DFT results

Formula	System	Theory	Remark	C 1s core-level shift with respect to C bound to 3 H and N in gaseous Zr(NEtMe)4 [eV]
surface of dried amorphous SiO2, with exposed Si atoms under strain and 1.4 free OH per square nanometre	C atom (in C9H24N3Zr; bonded to 3 H and N; C-N 1.45 Å) of reacted Zr(NEtMe)4 (split into C9H24N3Zr (on O and Si) and C3H8N (on Si)), coverage 0.69 × 10¹⁴ cm⁻²	PBEsol ΔSCF on r²SCAN+rVV10 geometries	not checked against measurements; one small patch, and a learned potential made the glass; the surface is metastable, as it has a lower form; other products may be lower	-0.62